When CaPb4TeSe4 in I4/m is calculated with PET-OMat-S (machine-learned potential), the formation energy from the elements is -0.80 eV per atom.
When rhombohedral WSiC2 in R3m is calculated with PET-OMat-S (machine-learned potential), the formation energy from the elements is 0.27 eV per atom.
When orthorhombic BaIrAl4 in Pmma is calculated with PET-OMat-S (machine-learned potential), the formation energy from the elements is -0.54 eV per atom.
We ran HSE06 on FeB4 in Pnnm and found that its formation energy from the elements is 0.03 eV per atom.
When SrTaF7 in P21/m is calculated with MS-PBEl (remark: doubtful: it includes the strain energy of another functional's geometry), the formation energy from the elements is -3.38 eV per atom.
We ran MS-PBEl on rhombohedral FeCuO3 in R-3 (remark: not the ground state; doubtful: it includes the strain energy of another functional's geometry) and found that its formation energy from the elements is -0.89 eV per atom.
When tetragonal Ti5Cu2Ni in I4/mmm is calculated with r²SCAN+rVV10, the formation energy from the elements is -0.04 eV per atom.
When tetragonal SrPd3Ga in P4/nmm is calculated with r2SCAN, the formation energy from the elements is -0.65 eV per atom.
We ran HSE06 on hexagonal BaIr in P63/mmc (remark: doubtful: it includes the strain energy of another functional's geometry) and found that its formation energy from the elements is -0.20 eV per atom.
We ran r2SCAN on monoclinic Au3InAl in P21/m and found that its formation energy from the elements is -0.27 eV per atom.
We ran vdW-DF2 on Sc4Au2AgGa in R-3m (remark: doubtful: it includes the strain energy of another functional's geometry) and found that its formation energy from the elements is -0.57 eV per atom.
When SrIrZn2 in R-3m is calculated with r2SCAN, the formation energy from the elements is -0.35 eV per atom.
When tetragonal Sr2BiF2 in I4/mmm is calculated with PET-MAD-S 1.6 (machine-learned potential), the formation energy from the elements is -2.98 eV per atom.
We ran HSE06 on tetragonal PdCuZnAl in P4mm (remark: doubtful: it includes the strain energy of another functional's geometry) and found that its formation energy from the elements is -0.55 eV per atom.
We ran HSE06+D3(BJ) on a sheet of RhSb3S8 in R-3m (1 layer) (remark: doubtful: it includes the strain energy of another functional's geometry) and found that its formation energy from the elements is -0.23 eV per atom.
We ran HSE06 on Ag2ZnGeS4 in Pmn21 and found that its formation energy from the elements is -0.49 eV per atom. As measured, Ag2ZnGeS4 (phase not stated) has a formation enthalpy of -448.9 kJ/mol (298.15 K, from equilibrium with GeS, Ge and ZnS, extrapolated from about 500 K, EMF of galvanic cells).
When rhombohedral InAu2SbBi2 in R3m is calculated with r2SCAN, the formation energy from the elements is -0.02 eV per atom.
When rhombohedral Ta5Ti2C7 in R-3m is calculated with r2SCAN, the formation energy from the elements is -0.84 eV per atom.
When Ba2Ir3O8 in C2/m is calculated with PBEsol, the formation energy from the elements is -1.48 eV per atom.
We ran rVV10 on TiSe5 in Cmcm and found that its formation energy from the elements is -0.52 eV per atom.
When AgCd2GaO4 in Aem2 is calculated with SevenNet-0 (machine-learned potential), the formation energy from the elements is -1.10 eV per atom.
When tetragonal CaIr2In7 in I4/mmm is calculated with MACE-MPA-0 (machine-learned potential), the formation energy from the elements is -0.26 eV per atom.
When tetragonal Sc3Pd12In in P4/mmm is calculated with PBEsol, the formation energy from the elements is -0.76 eV per atom.
We ran HSE06 on tetragonal Cu5Al2Si in I4/mmm (remark: doubtful: it includes the strain energy of another functional's geometry) and found that its formation energy from the elements is -0.08 eV per atom.